Computed values

Within PW6B95-D3(BJ)//ωB97X-D3(BJ), the gas-phase oxidative addition CuCp + HI → CuHCpI (remark: the same calculation in ωB97M-V missed its lab check on transition metals' reaction enthalpies; a species has a lower, rearranged form; a species is a high-lying triplet, not what would really form) is found to have a H(products) − H(reactants) at 298 K of 42.4 kJ mol⁻¹. Within HSE06 ΔSCF on r2SCAN+rVV10 geometries, an F atom (in ClF, which has no bond to the surface; bonded to Cl) of reacted ClF3 (split into ClF (with no bond to the surface), CH3F (with CH3 from the slab, with no bond to the surface) and F (on Si)) on Si(111), with one CH3 on each top Si atom (coverage 0.87 per nm²) (remark: other products may be lower; less sure, as electrons probably drifted into a level that the hole pulls down; a charge-transfer final state, so the main line may lie higher) is found to have a F 1s BE (vs. E_vac of the adsorbate-free surface, one-point calibration to experiment) of 689.23 eV. Within ωB97M-V/SMD//B3LYP-D4 with no outer waters, the aqueous conversion of [Ni(C2H3O2)3(H2O)3]⁻ (octahedral, triplet, ligand bound by 3 carboxyl O) to [Ni(C2H3O2)3(H2O)]⁻ (octahedral, triplet, ligand bound by 5 carboxyl O) (balanced by liquid water; ligand, in any protonation state: acetate) (remark: not checked against measurements) is found to have a ΔG⦵ at 25 °C of -9.0 kJ mol⁻¹. Within CCSD(T)//ωB97X-D3(BJ), the gas-phase silylation reaction CoCl2 + SiHCl3 → Co(SiCl3)Cl + HCl (remark: not checked against measurements; a ground state's spin is unsure) is found to have a H(products) − H(reactants) at 298 K of 136.7 kJ mol⁻¹. Within DFT-r2SCAN, a pair made of gallium-site aluminum and gallium-site beryllium (Al_Ga–Be_Ga) in GaN (gallium nitride) (charge 0, Cs symmetry, atom: the defect's Al, with 4 N as neighbours) is found to have a largest principal self-force constant with all other atoms frozen of 22.7 eV/Å², an on-site IFC (intermediate axis, other atoms fixed) of 21.2 eV/Å² and a minimum principal value of the onsite force-constant tensor Φii (all other atoms clamped) of 17.2 eV/Å². Within r2SCAN+rVV10, an anatase cell of 16 TiO2 units with neodymium replacing 1 of the titanium atoms and 1 H in the interstices (lowest-energy configuration found, zero stress, space group Pm, axes of the ideal anatase cell with a ≤ b) (remark: this method missed its lab check) is found to have a soft-mode frequency along the a axis of 256 cm-1, a soft-mode frequency along the b axis of 247 cm-1, a soft-mode frequency along the c axis of 284 cm-1, a Δε_soft/ε_ion along a of 0.16, a Δε_soft/ε_ion along b of 0.42 and a proportion of the ionic dielectric response along c arising from the soft phonon of 0.11. Within DD-r2SCAN, hydrogen in an interstitial position (H_i) in rutile (titanium dioxide) (μ_tot(q = +1) = 0 μB, μ_tot(q = 0) = 1 μB) (remark: depends on the cell's size; the host also self-traps holes; such barriers missed their lab check, and real ones can be far lower) is found to have a classical hole capture barrier at charge 0 from the configuration coordinate diagram of 1.82 eV. A pair made of aluminum-site hafnium and aluminum-site silicon (Hf_Al–Si_Al) in corundum (alumina) (charge -1, spin 1/2, about C3 symmetry, nucleus: Al with 6 O at 1.78 to 1.99 Å, 3.0 Å from the atom with the most spin, mean of 3 alike) was studied in r2SCAN on HSE06 geometries (remark: this charge is never the stable one), where its e²qQ/h of ²⁷Al equals -5.36 MHz and its net unpaired spin inside the atomic Voronoi polyhedron equals 0.003 electrons. One impact of a neutral 25 eV Xe atom on clean (110)-oriented molybdenum surface (normal impact, in-plane distance from the aim point 0.87 Å for outermost-layer Mo and 0.84 Å for Mo at depth 2.1 Å, sample at 0 K, depths referenced to the topmost host atom, negative outward) was studied in r2SCAN molecular dynamics (remark: one trajectory, not a mean), where its E_kin of the projectile at 1.3 fs equals 25.05 eV, its E_kin of the projectile at 11.6 fs equals 25.07 eV, its E_kin of the projectile at 22.3 fs equals 25.03 eV, its E_kin of the projectile at 33 fs equals 24.57 eV, its E_kin of the projectile at 44 fs equals 20.67 eV and its E_kin of the projectile at 54.6 fs equals 9.44 eV. Within r2SCAN ΔSCF, a Ti atom (bonded to 1 O at 1.81 Å and 5 N at 2.04 to 2.23 Å; bonded to the added O; in the electrode's outer plane) at interstitial O (1.8 Å into the amorphous Ta2O5 from the electrode's outer plane) in a stack of TiN(001)/amorphous Ta2O5/TiN(001) with an excess of 5.2 O atoms nm⁻² (remark: atoms' shifts narrowly missed their lab check; one small model of the interface; includes a wider rearrangement of the stack; atoms move off their sites) is found to have a Ti 2p core-level shift relative to the same atom in the defect-free structure of 0.51 eV. Within HSE06 ΔSCF on r2SCAN+rVV10 geometries, a C atom (bonded to 3 H and C; one of 2 alike) of intact adsorbed acetylacetone (enol) on amorphous HfO2 with 6.7 F per nm² (coverage 0.84 per nm²) (remark: not checked against measurements; one small patch, and a learned potential made the glass; the surface is metastable, as it has a lower form) is found to have a carbon 1s core-level shift relative to C bonded to 3 H and C in acetylacetone vapour, averaged over 2 such atoms of 0.47 eV. the vapor-phase conversion of RhCl3 to Rh(CH3C(O)O)Cl2 by protonolysis with CH3C(O)OH (byproduct HCl) was studied in ωB97M-V//ωB97X-D3(BJ) (remark: this method missed its lab check on transition metals' reaction enthalpies; a ground state's spin is unsure), where its H(products) − H(reactants) at 298 K equals -26.5 kJ mol⁻¹, its ΔrG(100 °C, 1 bar) equals -20.4 kJ mol⁻¹, its ΔrG(200 °C, 1 bar) equals -18.7 kJ mol⁻¹, its ΔrG(300 °C, 1 bar) equals -17.2 kJ mol⁻¹ and its ΔrG(400 °C, 1 bar) equals -15.8 kJ mol⁻¹. 4H-SiC (space group P6₃mc) in which Tl replaces 6.25% of the Si atoms (3.0×10²¹ cm⁻³) (dopants: neutral and periodic, site: hexagonal, neighbors: 4 C, lattice: undoped r2SCAN, site symmetry: 3m, SOC: off) was studied in LAK on r2SCAN geometries (remark: not checked against measurements; another form is close in energy, and other methods may prefer it; its carriers are neither clearly free nor bound; the conduction band edge is ill-defined), where its shift on doping of the fourth-lowest level into which the conduction band edge splits (minority spin) equals 0.711 eV and its spectral weight of the fourth-lowest level into which the conduction band edge splits (minority spin) equals 9 %. Within HSE06 on r2SCAN geometries, cleavage on the (001) plane of SiO2 (P41212) (α-cristobalite structure, cut between atomic planes 0.79 Å apart, with O outermost on both sides, reconstructed in a cell of 4.97 × 9.94 Å) (remark: not checked against measurements; may depend on the slab's thickness; the slab may have begun to change phase, so it may depend on the thickness) is found to have a work of cleavage into two relaxed surfaces with the energetically most favourable structure found at the r2SCAN level of 1.552 J m-2. An O atom (bonded to 3 In and 1 Ga; 3.09 Å from the defect) at interstitial H (charge +1; as a hydroxyl; nearest metals Ga at 2.4 Å, In at 2.6 Å, In at 2.7 Å, In at 2.8 Å and In at 3.1 Å) in amorphous ternary oxide containing indium and gallium in a mole ratio of 3 to 1 was studied in HSE06 on r2SCAN geometries (remark: such values missed their lab check; a learned potential made the glass), where its oxygen-17 quadrupolar coupling C_Q equals -1.86 MHz. layered hexagonal AlN co-doped with 8.33 cat% In and 8.33 cat% La, held flat (fully relaxed, single Al40In4La4N48 SQS) was studied in r2SCAN+rVV10, where its unit-cell volume per cation site equals 22.10 Å³ and its axial ratio c/a equals 1.307. Within r2SCAN + Kubo-Greenwood on PBEsol geometries, randomly distributed Zr_Al substitutional defects in RuAl (ruthenium aluminide) (Pm-3m, no. 221) (2.8 defects per 100 lattice sites, i.e. 6% of the Al sublattice, static lattice, directionally averaged) is found to have an electrical resistivity in the T → 0 limit of 12.4 μΩ cm and a residual resistivity per unit defect concentration of 4.4 μΩ cm per % of sites. An In atom (neighbours O at 2.05, 2.13, 2.14, 2.17 and 2.26 Å; nearest metal Zn at 3.18 Å; 2.47 Å from the defect) at interstitial H (charge +1; as a hydroxyl; nearest metals In at 2.5 Å, In at 2.5 Å, In at 2.6 Å, In at 2.7 Å and In at 3.5 Å) in amorphous ternary oxide containing indium and zinc in a mole ratio of 1 to 2 was studied in LAK on r2SCAN geometries (remark: such values missed their lab check, which had only other elements; a learned potential made the glass; includes a lasting rearrangement of the glass), where its ¹¹⁵In quadrupolar coupling constant C_Q equals 119 MHz and its asymmetry parameter η of the electric field gradient tensor equals 0.77. Cleavage through a sheet of Ti on Ir sites in the (111) plane of Ir (Fm-3m) (3.91 Ti per nm² or 1 per 4 primitive cells of the plane, neutral cell, cut between atomic planes 2.22 Å apart) was studied in PBEsol on rescaled r2SCAN geometries (remark: the same calculation in r2SCAN missed its lab check), where its E_seg per Ti atom (bulk → relaxed cleavage surface, negative values weaken cohesion) equals 0.39 eV and its relative change in relaxed work of separation with respect to the pure crystal equals 4.6 %. Within HISS, a V_O–H pair near the monoclinic HfO2(001)/amorphous SiO2 heterointerface (0.7 Å inside the m-HfO2 layer, measured from interface 1) (remark: one site in one model; the defect moves or rebonds away from this site; the passivant doesn't stay bonded at the defect; a nearby site is lower; a lower state of another sort isn't counted; its depth differs with its charge; not checked against measurements) is found to have a binding energy of H relative to a free H atom (positive if bound), charge state +2 before and after binding of 0.33 eV. Within HISS, Al vacancy close to the Al0.25Ga0.75N(0001)/Al2O3 interface (0.8 Å into Al0.25Ga0.75N from interface 1, Ga-polarity (0001) face of Al0.25Ga0.75N touching Al2O3, 3 bonds to N and 1 to O) (remark: one site in one model; the defect moves or rebonds away from this site; includes a wider rearrangement of the stack; not converged with the cell's size; the same calculation in HSE06 missed its lab check) is found to have a disproportionation energy U_eff for 2 D^q → D^(q+1) + D^(q−1), q = +3 of 0.80 eV and a disproportionation energy U_eff for 2 D^q → D^(q+1) + D^(q−1), q = +2 of 0.40 eV. Within r2SCAN+rVV10 + transition-state theory with a kT/h prefactor, O vacancy close to the GaN(0001)/Al2SiO5 interface (3.0 Å into the amorphous Al2SiO5 from interface 1, the Ga face, (0001), of GaN against Al2SiO5, total charge 0, reaction: the O vacancy + H2 → 2 H on its cations) (remark: one path at one site in one model; may include a change elsewhere in the stack; not checked against measurements) is found to have a log10 of the forward rate constant (s⁻¹) from the ZPE-corrected barrier at 125 °C of 2.4, a log10 of the forward rate constant (s⁻¹) from the ZPE-corrected barrier at 400 °C of 6.9, a log10 kr (s⁻¹, ZPE-corrected, T = 125 °C) of -3.3 and a log10 kr (s⁻¹, ZPE-corrected, T = 400 °C) of 3.6. Within r2SCAN+rVV10, polar o-ZrO2 co-doped on the cation sublattice with Ba (3.12%) and Nb (6.25%) (zero external stress, single Zr29Nb2BaO64 SQS cell, concerted ferroelectric switching by O migration across the cation layers via Pbcm) (remark: not checked against measurements) is found to have a barrier height for polarization switching of 113.2 meV per formula unit, an energy difference between the reversed and initial states at fixed dopant positions of -0.8 meV per formula unit and a spontaneous polarisation along c, taken as half the switched charge of 65.8 μC/cm². Within CCSD(T)//ωB97X-D3(BJ), the gas-phase dissociative electron attachment e⁻ + SiMe2F(NHSiMe3) → SiMe2F⁻ + NHSiMe3 (remark: not checked against measurements) is found to have a thermochemical threshold at 0 K of 4.03 eV.